DFT results

Task: estimate the B3LYP-D4/C-PCM with 12 explicit outer waters result for [BaF(H$_2$O)$_7$]+ in water (CN 8 dodecahedron, mult. = 1).
Answer: average bond distance r(Ba–F) 2.620 angstrom, mean barium–oxygen distance for inner-sphere water ligands 2.884 angstrom, H-bond count with outer waters (solute as donor) 14 and number of hydrogen bonds accepted from outer-sphere water molecules 7